Task: estimate the PBEsol result for Hf2N2S (space group P63/mmc).
Answer: electron band mass 0.44 m_e

Q: What does PBE give for CoCd3SeS3 (space group Amm2)?
A: The electron band mass is 2.81 m_e.